First-principles data

Ca₄ZnO₅ (No. 79) by AM05 => calculated band gap 3.2 eV
Pt₆Mn₅Fe (No. 12), constrained to the Ni₆Mn₅Fe lattice by DFT-PBEsol (remark: doubtful) => calculated band gap 0.0 eV
Sn₂Mg₂SSe₃ (No. 156), constrained to the Pb₂Mg₂SSe₃ lattice by SCAN0 => calculated band gap 2.1 eV
C₂₆H₁₂Br₄GaS₁₄ (No. 11), biaxial ε_∥ = +0.8%, (001) plane by r2SCAN+D3(BJ) => calculated band gap 0.0 eV